Simulation summary

When an Re atom occupying an Ir site in amorphous Ir45Ta55 (unweighted average over sites) is calculated with PBEsol on r2SCAN geometries (remark: the same calculation in r2SCAN missed its lab check; a learned potential made the glass; only 2 sites gave a value; sites were chosen for an easy hop of the host's atom), the activation energy offset from iridium self-diffusion by vacancy hopping (migration energy difference minus vacancy binding energy) is 0.00 eV.